Computed values

According to PBEsol on rescaled r2SCAN geometries, a free-standing (11-20) slab, 1.13 nm thick, of molybdenum phosphide (MoP) [P-6m2, No. 187] (7 atomic planes, ordered array of 5.6 O adatoms per nm² on the upper surface, at 300 K, current flow in the [0001] direction) (remark: not checked against measurements; functionals differ widely on its moments) has a G_ball/W (ΔE_F = -0.2 eV) of 7.67 G₀/nm, a G_ball/W (ΔE_F = -0.1 eV) of 6.76 G₀/nm, a G_ball/W (ΔE_F = +0.1 eV) of 7.82 G₀/nm and a G_ball/W (ΔE_F = +0.2 eV) of 6.83 G₀/nm. According to RPBE on rescaled r2SCAN geometries, a free-standing (100) slab, 1.06 nm thick, of titanium nitride (TiN) [Fm-3m, No. 225] (5 atomic planes, ordered array of 5.6 N adatoms per nm² on the upper surface, at 300 K, current flow in the [001] direction) (remark: not checked against measurements) has a G_ball/W (ΔE_F = -0.2 eV) of 12.2 G₀/nm, a G_ball/W (ΔE_F = -0.1 eV) of 13.1 G₀/nm, a G_ball/W (ΔE_F = +0.1 eV) of 13.7 G₀/nm and a G_ball/W (ΔE_F = +0.2 eV) of 13.9 G₀/nm. According to r²SCAN, a free-standing (11-20) slab, 0.68 nm thick, of Ru [P63/mmc, No. 194] (5 atomic planes, ordered array of 5 F adatoms per nm² on the upper surface, at 300 K, current flow in the [0001] direction) (remark: not checked against measurements; magnetic here, unlike the bulk, perhaps spuriously; functionals differ widely on its moments) has a ballistic Landauer conductance per width of 7.36 G₀/nm, a ballistic electrical conductance divided by cross-section area of 0.843 ×10¹⁵ S/m², a per-area ballistic conductance ratio (G/A)/(G/A)_bulk of 0.501, a ratio of electrical conductivity to that of the bulk for a common constant relaxation time of 0.209, a majority-spin fraction of the ballistic conductance of 49 % and a ballistic conductance normalized to the clean-film value in the same crystallographic direction of 0.759. According to r²SCAN, a free-standing 1.86 nm thick (0001) film of Ti [P63/mmc] (8 atomic layers, 300 K, current along [11-20]) (remark: not checked against measurements; magnetic here, unlike the bulk, perhaps spuriously; functionals differ widely on its moments) has a ballistic Landauer conductance per width of 13.2 G₀/nm, a ballistic electrical conductance divided by cross-section area of 0.550 ×10¹⁵ S/m², a per-area ballistic conductance ratio (G/A)/(G/A)_bulk of 0.899, a ratio of electrical conductivity to that of the bulk for a common constant relaxation time of 0.815 and a majority-spin fraction of the ballistic conductance of 58 %. According to RPBE on rescaled r2SCAN geometries, a free-standing 0.74 nm thick (010) film of Ni2Si [Pnma] (4 atomic layers, 300 K, current along [100]) (remark: not checked against measurements) has a ballistic Landauer conductance per width of 5.92 G₀/nm, a ballistic electrical conductance divided by cross-section area of 0.608 ×10¹⁵ S/m², a per-area ballistic conductance ratio (G/A)/(G/A)_bulk of 0.923 and a ratio of electrical conductivity to that of the bulk for a common constant relaxation time of 0.529. At the PBEsol on rescaled r2SCAN geometries level, a free-standing (110) slab, 3.1 nm thick, of PtAl intermetallic [P213, No. 198] (54-atomic-layer slab, Al-terminated on both sides, unrelaxed spacing of 0.65 Å to the subsurface Al/Pt layer, T = 300 K, transport along [1-10]) (remark: not checked against measurements) shows a ballistic Landauer conductance per width of 11.0 G₀/nm, a ballistic electrical conductance divided by cross-section area of 0.275 ×10¹⁵ S/m², a per-area ballistic conductance ratio (G/A)/(G/A)_bulk of 1.36 and a ratio of electrical conductivity to that of the bulk for a common constant relaxation time of 1.07. According to RPBE on rescaled r2SCAN geometries, a free-standing (110) slab, 2.94 nm thick, of molybdenum silicide (MoSi2) [I4/mmm, No. 139] (13 atomic planes, ordered array of 5.6 F adatoms per nm² on the upper surface, at 300 K, current flow in the [1-10] direction) (remark: not checked against measurements) has a ballistic Landauer conductance per width of 7.85 G₀/nm, a ballistic electrical conductance divided by cross-section area of 0.205 ×10¹⁵ S/m², a per-area ballistic conductance ratio (G/A)/(G/A)_bulk of 1.77, a ratio of electrical conductivity to that of the bulk for a common constant relaxation time of 1.28 and a ballistic conductance normalized to the clean-film value in the same crystallographic direction of 0.940.